DFT results

With r2SCAN, we obtain for BaPrNiO4 (#129) (remark: 4f moments left out; the magnetic order is undecided) a maximum local magnetic moment of 0.97 Bohr magnetons, a magnetic polarization J of 0.12 T, a spin polarization ratio at the Fermi energy (absolute value) of 76 % and an energy advantage of parallel spin alignment over the best alternative arrangement of 1 meV per magnetic atom.
With r2SCAN, we obtain for HgMnF4 (I41md) a maximum local magnetic moment of 4.20 Bohr magnetons, a magnetic polarization J of 0.00 T and an energy advantage of parallel spin alignment over the best alternative arrangement of -20 meV per magnetic atom.
Calculations on Ba2FeOsO6 (#225) with PBE yield a maximum local magnetic moment of 3.58 Bohr magnetons, a magnetic polarization J of 0.00 T, a spin polarization ratio at the Fermi energy (absolute value) of 0.0 % and an energy advantage of parallel spin alignment over the best alternative arrangement of -18 meV per magnetic atom.
Calculations on CsCoMnO4 (#146) with r²SCAN+U yield a maximum local magnetic moment of 2.46 Bohr magnetons, a magnetic polarization J of 0.00 T and an energy advantage of parallel spin alignment over the best alternative arrangement of -24.8 meV per magnetic atom.
With r2SCAN, we obtain for HfFe2Ge2 (#57) a maximum local magnetic moment of 2.51 Bohr magnetons, a magnetic polarization J of 0.00 T, a spin polarization ratio at the Fermi energy (absolute value) of 0.0 % and an energy advantage of parallel spin alignment over the best alternative arrangement of -107 meV per magnetic atom.
With r²SCAN+rVV10, we obtain for TlCoMn3O8 (#8) a maximum local magnetic moment of 2.47 Bohr magnetons, a magnetic polarization J of 0.00 T and an energy advantage of parallel spin alignment over the best alternative arrangement of -23 meV per magnetic atom.
Calculations on Li2Mn4CdP4 (#25) with r2SCAN yield a maximum local magnetic moment of 3.81 Bohr magnetons, a magnetic polarization J of 0.00 T and an energy advantage of parallel spin alignment over the best alternative arrangement of -514 meV per magnetic atom.
Calculations on LiMn2SbO6 (#146) with r2SCAN yield a maximum local magnetic moment of 4.07 Bohr magnetons, a magnetic polarization J of 0.22 T and an energy advantage of parallel spin alignment over the best alternative arrangement of -54 meV per magnetic atom.
With r2SCAN, we obtain for SrMn6O12F (P1) (remark: the magnetic order is undecided) a maximum local magnetic moment of 3.11 Bohr magnetons, a magnetic polarization J of 0.46 T and an energy advantage of parallel spin alignment over the best alternative arrangement of -19.7 meV per magnetic atom.
Calculations on Na2Yb7As6 (#148) with PBE yield a maximum local magnetic moment of 0.20 Bohr magnetons, a magnetic polarization J of 0.04 T, a spin polarization ratio at the Fermi energy (absolute value) of 81 % and an energy advantage of parallel spin alignment over the best alternative arrangement of 1 meV per magnetic atom.
Calculations on Y4ScNi2BiF (#140) with r2SCAN (remark: the magnetic order is undecided) yield a maximum local magnetic moment of 0.27 Bohr magnetons, a magnetic polarization J of 0.14 T, a spin polarization ratio at the Fermi energy (absolute value) of 16 % and an energy advantage of parallel spin alignment over the best alternative arrangement of 1.4 meV per magnetic atom.
Calculations on Chevrel-phase LaMo6Se8 with r2SCAN (remark: the magnetic order is undecided) yield a maximum local magnetic moment of 0.06 Bohr magnetons, a magnetic polarization J of 0.03 T, a spin polarization ratio at the Fermi energy (absolute value) of 14 % and an energy advantage of parallel spin alignment over the best alternative arrangement of 1 meV per magnetic atom.